Computed values

When PtZr$_{3}$Se$_{6}$Te$_{2}$ in P3m1, #156 (4.5 GPa) is calculated with DFT-r2SCAN, the density of states N(E) averaged over approximately E$_{F}$ ± 0.4 eV is 0.235 states/eV per atom. We ran LAK on Ag$_{2}$CuPO$_{4}$ in P1, #1 (-0.8% strain applied along the [001] axis) and found that its directionally averaged hole effective mass (harmonic mean) is 2.822 m₀. We ran DFT-r2SCAN on ordered Na$_{0.25}$Li$_{0.75}$O in P-1, #2 (ordering with P-1 symmetry, 56% of pairs unlike) (remark: doubtful) and found that its directionally averaged hole effective mass (harmonic mean) is 2.302 m₀. When InAl3P3Sb in Pmm2 (+2% uniaxial strain along [001], other dimensions held) is calculated with HSE06@PBE, the calculated energy band gap is 1.5 eV.